1. rhombohedral CsNbCl₆ in R3̄, No. 148: GGA-PBE formation energy from the elements -1.56 eV/atom
2. MgSi(PO4)2 in C2, no spin: r²SCAN formation energy from the elements -2.65 eV/atom